First-principles data

At the r2SCAN+U+rVV10 level, Fe2NaI2Br6 (P-1, #2) shows a volume of 36.3 Å³ per atom.
At the r2SCAN level, Ta3Zr4 (P6/mmm, #191) shows a volume of 21.0 Å³ per atom.
According to r2SCAN, AlIrFeTa (F-43m, #216) has a volume of 14.3 Å³ per atom.
At the r2SCAN level, hexagonal FeMnP shows a volume of 11.5 Å³ per atom.
According to r2SCAN, Ru2ZrSi2 (I4/mmm, #139) has a volume of 15.5 Å³ per atom.
At the r2SCAN level, Al2AuPd6 (Fmmm, #69) shows a volume of 14.9 Å³ per atom.
At the r2SCAN level, HoYN2 (R-3m) shows a volume of 14.5 Å³ per atom.
According to r2SCAN+rVV10, UBa2Li3S6 (C2/m, #12) has a volume of 24.5 Å³ per atom.